r2SCAN with HSE06 band edges predicts that Ca5Ge3 on Ge(001) has a Φ_Bn of 0.38 eV and a Φ_Bp of 0.28 eV. r2SCAN+rVV10 predicts that orthorhombic Ag3Sn(001)/tetragonal NiF2(100) (remark: this method failed a lab check: work of separation) has an interfacial work of separation of 0.44 J/m2. r2SCAN+rVV10 with dielectric-dependent hybrid r2SCAN band edges gives I-42d CuGaS2(110) on F-43m GaP(110) (remark: this method missed its lab check) a conduction band offset of the film with respect to the substrate of -0.10 eV. r2SCAN+rVV10 predicts that marcasite-type CuSe2(010)/cubic YN(100) has a shortest nearest-neighbor distance across the interface of 2.92 Å and an interface dipole barrier of 1.40 eV. r2SCAN+rVV10 predicts that R-3m Ti5Al2C3(0001) on Fm-3m MgSe(100) (remark: this method failed a lab check: work of separation) has an interfacial work of separation of 1.99 J/m2. r²SCAN predicts that the amorphous Al2O3–NbRu interface (remark: a learned potential made the glass) has a Φ_m,vac (separated metal slab) of 4.055 eV and a work per unit area to separate the interface without relaxation of 2.169 J/m2. r²SCAN predicts that a NbB contact to In2AsP(001) has a specific interface energy γ_i of 1.26 J/m2. r2SCAN with HSE06 band edges gives a RhSi contact to GaN(0001) (remark: this method failed its lab check) a Φ_Bn of 0.75 eV and a Φ_Bp of 2.40 eV.